DFT results

r2SCAN with HSE06 band edges run on Bi1 Cs1 F6 in No. 148, Bi-site Sn (remark: further charges may be stable) finished: no-phonon line energy for electron trapping by the defect in charge state 0 = 1.79 eV, relaxation energy E_rel (electron capture, initial charge 0) = 1.45 eV, ⟨ħω⟩ (e⁻ capture, initial q = 0) = 40 meV, Huang–Rhys factor (lower bound) for electron capture in the 0 charge state = 36.4, classical activation energy for non-radiative electron capture by a centre of charge 0 = 0.02 eV
r2SCAN run on CaAlO(BO3) in Ccc2, (130) surface, ending in O over O (out of 3 O), CaAl, AlO, O2B, 2 O (out of 3 O), O and CaB finished: Δz of surface O (positive away from the slab center) = -0.14 Å
r2SCAN+rVV10 run on ordered AlSb0.5As0.5(101) surface in No. 122, half a plane of Al termination above As, from the bulk band edges finished: valence band maximum below the vacuum level = 5.85 eV
HSE06 run on monoclinic HfO2 in No. 14, complex of Hf-site Y and Hf-site Si (remark: some electrons of Si_Hf–Y_Hf(-2) may be the host's own) finished: ε(−/2−) − Ev = 5.07 eV, Ec − ε(−/2−) = 0.61 eV
HSE06 run on corundum (Al2O3), complex of a missing Al atom and Al-site La (remark: La_Al–v_Al(+2) can rearrange into a lower defect; the host may rearrange around La_Al–v_Al(+2); La_Al–v_Al can rearrange into a lower defect; shallow levels aren't counted) finished: highest stable q = 2 e
r2SCAN run on Gd1 Pd1 Zn1(10-10) surface in No. 189, Zn termination above Pd and, on the other side, Gd1 Pd1 Zn1 termination above Zn finished: average surface formation energy = 1.26 J m-2, mean tensile surface stress τ (in-plane average) = 0.4 N/m
r2SCAN+rVV10 run on ordered Mg0.25Cd0.75Te(100) surface in No. 38, Cd2Te2 termination above MgCdTe2, from the bulk band edges finished: electron affinity (EA) = 4.17 eV
r2SCAN run on Bi1 Ca1 La1 O6 Sr1(001) surface in No. 7, half a plane of O termination above O and CaBi and, on the other side, half a plane of O termination above O and SrLa finished: average surface formation energy = 1.28 J m-2, mean tensile surface stress τ (in-plane average) = -0.1 N/m
r2SCAN run on Cs2 H2 O14 P4 Si1(001) surface in No. 2, O termination above Cs finished: Δz of surface O (positive away from the slab center) = 0.03 Å
r2SCAN with HSE06 band edges run on Ag3 Bi1 S3 in No. 14, missing S atom, 4e position (0.44, 0.66, 0.6), grown under conditions most conducive to this defect (remark: further charges may be stable) finished: ΔHf (EF = E_VBM + Eg/2) = 1.27 eV
r2SCAN with HSE06 band edges run on Ga3AlN4 in Cm, Al on Ga's site, site 2a at 0 0 0, in the growth that favours it most finished: ΔHf (EF = E_VBM + Eg/2) = -0.07 eV
r2SCAN with HSE06 band edges run on H6 Mg1 Sr2 in No. 164, Mg-site Cr finished: no-phonon line energy for electron trapping by the defect in charge state +4 = 2.32 eV, relaxation energy E_rel (electron capture, initial charge +4) = 1.16 eV, ⟨ħω⟩ (e⁻ capture, initial q = +4) = 63 meV, Huang–Rhys factor (lower bound) for electron capture in the +4 charge state = 18.3, classical activation energy for non-radiative electron capture by a centre of charge +4 = 0.29 eV, photoluminescence peak energy for radiative recombination of a conduction-band electron with the defect in charge state +4 = 1.16 eV